VNb2Si6 [C222, no. 21] by DFT (r2SCAN) → niobium 4d occupation number per atom 4.7, normalized first moment of the occupied Nb 4d projected density of states about EF -2.97 eV, vanadium 3d occupation number per atom 4.1, normalized first moment of the occupied V 3d projected density of states about EF -1.97 eV, silicon 3p occupation number per atom 2.7, normalized first moment of the occupied Si 3p projected density of states about EF -4.38 eV
PrSb5O12 [R-3m, no. 166] by DFT (r2SCAN) → oxygen 2p occupation number per atom 5.0, centroid of the occupied O 2p PDOS (E_VBM = 0) -2.34 eV
Rh2LaB2C [I4/mmm, no. 139] by DFT (r2SCAN) → boron 2p occupation number per atom 2.4, normalized first moment of the occupied B 2p projected density of states about EF -4.26 eV, carbon 2p occupation number per atom 3.3, normalized first moment of the occupied C 2p projected density of states about EF -4.01 eV
In2PtBaGe [I4mm, no. 107] by DFT (r2SCAN) → barium 5p occupation number per atom 5.9, normalized first moment of the occupied Ba 5p projected density of states about EF -13.55 eV, platinum 5d occupation number per atom 9.1, normalized first moment of the occupied Pt 5d projected density of states about EF -3.23 eV, indium 5s occupation number per atom 1.2, normalized first moment of the occupied In 5s projected density of states about EF -5.43 eV
La4SbTe3 [Cmmm, no. 65] by r2SCAN+rVV10 → lanthanum 5d occupation number per atom 2.1, lanthanum 4f occupation number per atom 0.2, normalized first moment of the occupied La 4f projected density of states about EF -2.01 eV, antimony 5s occupation number per atom 1.5, normalized first moment of the occupied Sb 5s projected density of states about EF -9.41 eV, antimony 5p occupation number per atom 3.7
TaMn3Na4S8 [R-3m, no. 166] by DFT (r2SCAN) → manganese 3d occupation number per atom 5.2, normalized first moment of the occupied Mn 3d projected density of states about EF -3.08 eV, tantalum 5d occupation number per atom 3.4, sulfur 3p occupation number per atom 5.0, normalized first moment of the occupied S 3p projected density of states about EF -3.14 eV
K2Zr(PO4)2 [P-3] by DFT (r2SCAN) → potassium 3p occupation number per atom 6.0, centroid of the occupied K 3p PDOS (E_VBM = 0) -11.14 eV, zirconium 4d occupation number per atom 1.7, centroid of the occupied Zr 4d PDOS (E_VBM = 0) -3.79 eV, phosphorus 3p occupation number per atom 1.0, centroid of the occupied P 3p PDOS (E_VBM = 0) -4.62 eV
C12H13CdNO6S2 [P2_1, no. 4] by r2SCAN+rVV10 → nitrogen 2p occupation number per atom 3.9, centroid of the occupied N 2p PDOS (E_VBM = 0) -4.73 eV, hydrogen 1s occupation number per atom 0.6, centroid of the occupied H 1s PDOS (E_VBM = 0) -5.24 eV, cadmium 4d occupation number per atom 10, centroid of the occupied Cd 4d PDOS (E_VBM = 0) -6.75 eV